DFT results

crystal	space group	case	method	remark	average electron effective mass [m_e]
2H-WSSe	P63mc	sheet, 3 layers	GLLB-SC	doubtful	0.61
Ga2AlInO6	R3	-	PBE	-	0.24
CsRbGeF6	F-43m	-	PBE	-	0.68
ordered Sc₀.₅Al₀.₅B₅N₆	Imm2	-	PBE+D3(BJ)	-	0.70
BiSb₃Se₃Te₃	Cm	-	r2SCAN+D3(BJ)	doubtful: the gap is so narrow that the bands may be inverted	0.15
InAlSO₂	P1	-	PBEsol	-	0.25
ordered Mg₀.₂₅Zn₀.₇₅O	Cm	-	PBEsol	-	0.20
Sr2HfGeO6	Fm-3m	-	PBE	-	0.37